DFT results

TaSn3S6Se2, 2D form
functional: r2SCAN
D(E) averaged from about 0.4 eV below to about 0.4 eV above EF: 0.164 states/eV per atom

Ti2NbZn3 (P4/mmm), V substituting for Ti, 1 in 8
functional: r2SCAN+D3(BJ)
D(E) averaged from about 0.4 eV below to about 0.4 eV above EF: 0.530 states/eV per atom
spin polarisation near the Fermi level: -0.63 %
net μ_spin per cell: 3.046 μB
maximum local spin moment: 2.113 μB

Hf3Zr6N (Cmc2_1, #36)
functional: LDA
D(E) averaged from about 0.4 eV below to about 0.4 eV above EF: 0.881 states/eV per atom

WRu2 (C2/c, #15), Hf replacing W (Hf_W), 1 in 16
functional: PBEsol
D(E) averaged from about 0.4 eV below to about 0.4 eV above EF: 0.803 states/eV per atom

TaMoS2Se2, I replacing S (I_S) (next to 2 Mo and 1 Ta) in a sheet, 1 in 12
functional: r2SCAN
D(E) averaged from about 0.4 eV below to about 0.4 eV above EF: 0.391 states/eV per atom

GeSi3C3Sn (Amm2, #38), N replacing C (N_C) (4-fold site), 1 in 12
functional: LDA
D(E) averaged from about 0.4 eV below to about 0.4 eV above EF: 0.073 states/eV per atom

Co12Al11CdSi6 (P31m, #157)
functional: BLYP
D(E) averaged from about 0.4 eV below to about 0.4 eV above EF: 0.600 states/eV per atom

MnRuNiAl (F-43m, #216), neutral Al antisite on the Ru site (Al_Ru), 32-atom cell
functional: vdW-DF
D(E) averaged from about 0.4 eV below to about 0.4 eV above EF: 0.607 states/eV per atom
spin polarisation near the Fermi level: 41.95 %
net μ_spin per cell: 32.48 μB
maximum local spin moment: 3.342 μB

HfCoAl5 (P4/mmm, #123), neutral Co vacancy (V_Co), 28-atom cell
functional: SCAN
D(E) averaged from about 0.4 eV below to about 0.4 eV above EF: 0.357 states/eV per atom

SrRhAuGa2 (Cmme, #67)
functional: HSE06
D(E) averaged from about 0.4 eV below to about 0.4 eV above EF: 0.323 states/eV per atom

TiVInC (P-3m1, #164)
functional: HISS
D(E) averaged from about 0.4 eV below to about 0.4 eV above EF: 0.369 states/eV per atom

Y12SiGeTe6Se4 (C2/m, #12)
functional: LDA
D(E) averaged from about 0.4 eV below to about 0.4 eV above EF: 0.414 states/eV per atom

V3AlC2 (P63/mmc), neutral Al-on-V antisite (3-fold site), 48-atom cell
functional: HSE06
D(E) averaged from about 0.4 eV below to about 0.4 eV above EF: 0.337 states/eV per atom

W2MoN3 (P-6m2, #187), neutral native N interstitial (N_i), 24-atom cell
functional: r2SCAN
D(E) averaged from about 0.4 eV below to about 0.4 eV above EF: 0.380 states/eV per atom

Mg6GaO8 (Fm-3m, #225)
functional: LDA
D(E) averaged from about 0.4 eV below to about 0.4 eV above EF: 0.549 states/eV per atom

Pt2Sn3 (P63/mmc)
functional: HLE17
D(E) averaged from about 0.4 eV below to about 0.4 eV above EF: 0.354 states/eV per atom